Nb4FeP (space group P4/mcc) was studied in r2SCAN, where its interband part of Im ε(ω) at a photon energy of 3 eV equals 19 and its interband part of Im ε(ω) at a photon energy of 5 eV equals 12.
Dy3Zn11 (space group Immm) was studied in r2SCAN, where its interband part of Im ε(ω) at a photon energy of 3 eV equals 13 and its interband part of Im ε(ω) at a photon energy of 5 eV equals 8.6.
Within r2SCAN, TiNiAs₂ (space group Pnma, No. 62) is found to have an interband part of Im ε(ω) at a photon energy of 0.5 eV of 65, an interband part of Im ε(ω) at a photon energy of 0.75 eV of 41, an interband part of Im ε(ω) at a photon energy of 1 eV of 29, an interband part of Im ε(ω) at a photon energy of 1.25 eV of 25, an interband part of Im ε(ω) at a photon energy of 1.5 eV of 25 and an interband part of Im ε(ω) at a photon energy of 2 eV of 19.
Within r2SCAN, Sr₂MgIr₃Sn₄ (space group P-4m2, No. 115) is found to have an interband part of Im ε(ω) at a photon energy of 0.5 eV of 72, an interband part of Im ε(ω) at a photon energy of 0.75 eV of 52, an interband part of Im ε(ω) at a photon energy of 1 eV of 35, an interband part of Im ε(ω) at a photon energy of 1.25 eV of 21, an interband part of Im ε(ω) at a photon energy of 1.5 eV of 17 and an interband part of Im ε(ω) at a photon energy of 2 eV of 11.
Within r2SCAN, Nb₃GeC (space group Cmcm, No. 63) is found to have an interband part of Im ε(ω) at a photon energy of 3 eV of 14 and an interband part of Im ε(ω) at a photon energy of 5 eV of 10.
Within r2SCAN, Hf₂NiSn (space group P2₁/m, No. 11) is found to have an interband part of Im ε(ω) at a photon energy of 3 eV of 12 and an interband part of Im ε(ω) at a photon energy of 5 eV of 11.
Within r2SCAN, TaWO₆ (space group Fm-3m, No. 225) is found to have an interband part of Im ε(ω) at a photon energy of 0.5 eV of 3.1, an interband part of Im ε(ω) at a photon energy of 0.75 eV of 1.0, an interband part of Im ε(ω) at a photon energy of 1 eV of 0.60, an interband part of Im ε(ω) at a photon energy of 1.25 eV of 0.39, an interband part of Im ε(ω) at a photon energy of 1.5 eV of 0.26 and an interband part of Im ε(ω) at a photon energy of 2 eV of 0.01.
Within r2SCAN, ScNi₅P (space group P4/mmm, No. 123) is found to have an interband part of Im ε(ω) at a photon energy of 3 eV of 14 and an interband part of Im ε(ω) at a photon energy of 5 eV of 9.1.
ZrTaC₂ (space group R-3m, No. 166) was studied in r2SCAN, where its interband part of Im ε(ω) at a photon energy of 3 eV equals 10 and its interband part of Im ε(ω) at a photon energy of 5 eV equals 15.
CaLaPt₂ (space group Fm-3m, No. 225) was studied in r2SCAN, where its interband part of Im ε(ω) at a photon energy of 0.5 eV equals 7.5, its interband part of Im ε(ω) at a photon energy of 0.75 eV equals 3.4, its interband part of Im ε(ω) at a photon energy of 1 eV equals 2.6, its interband part of Im ε(ω) at a photon energy of 1.25 eV equals 7.1, its interband part of Im ε(ω) at a photon energy of 1.5 eV equals 20 and its interband part of Im ε(ω) at a photon energy of 2 eV equals 18.
ZrIr₃B₂ (space group P6/mmm, No. 191) was studied in r2SCAN, where its interband part of Im ε(ω) at a photon energy of 3 eV equals 18 and its interband part of Im ε(ω) at a photon energy of 5 eV equals 10.
RhAu₂Ga₈ (space group C2/m, No. 12) was studied in r2SCAN, where its interband part of Im ε(ω) at a photon energy of 3 eV equals 14 and its interband part of Im ε(ω) at a photon energy of 5 eV equals 5.4.
Within r2SCAN, La2Ir3PdGa4 (space group P-4m2) is found to have an interband part of Im ε(ω) at a photon energy of 0.5 eV of 77, an interband part of Im ε(ω) at a photon energy of 0.75 eV of 56, an interband part of Im ε(ω) at a photon energy of 1 eV of 36, an interband part of Im ε(ω) at a photon energy of 1.25 eV of 25, an interband part of Im ε(ω) at a photon energy of 1.5 eV of 22 and an interband part of Im ε(ω) at a photon energy of 2 eV of 16.
Within r2SCAN, Nb₅Si₃ (space group I4/mcm, No. 140) is found to have an interband part of Im ε(ω) at a photon energy of 0.5 eV of 69, an interband part of Im ε(ω) at a photon energy of 0.75 eV of 48, an interband part of Im ε(ω) at a photon energy of 1 eV of 39, an interband part of Im ε(ω) at a photon energy of 1.25 eV of 31, an interband part of Im ε(ω) at a photon energy of 1.5 eV of 25 and an interband part of Im ε(ω) at a photon energy of 2 eV of 20.
Within r2SCAN, Hf2ZrCu6 (space group P6/mmm) is found to have an interband part of Im ε(ω) at a photon energy of 3 eV of 12 and an interband part of Im ε(ω) at a photon energy of 5 eV of 5.8.
ScPt₂In (space group P4/mmm, No. 123) was studied in r2SCAN, where its interband part of Im ε(ω) at a photon energy of 0.5 eV equals 26, its interband part of Im ε(ω) at a photon energy of 0.75 eV equals 25, its interband part of Im ε(ω) at a photon energy of 1 eV equals 13, its interband part of Im ε(ω) at a photon energy of 1.25 eV equals 11, its interband part of Im ε(ω) at a photon energy of 1.5 eV equals 26 and its interband part of Im ε(ω) at a photon energy of 2 eV equals 25.